We ran r²SCAN on HSE06 geometries on a vacancy–Si defect pair (VGa–SiGa) in GaAs (gallium arsenide) (charge 0, spin 1, about C1 symmetry, nucleus: As with 3 Ga at 2.43 to 2.46 Å, 3.66 Å from the atom with the most spin) (remark: the ground state is unsure; rough, as it's sensitive to the k-mesh; the isotropic part lacks core polarization; in a test radical the isotropic part was over 25% off the all-electron value) and found that its ⁷⁵As isotropic hyperfine coupling constant a_iso is 126 MHz and its b(⁷⁵As) (anisotropic hf term, A∥ = a + 2b) is 11.6 MHz.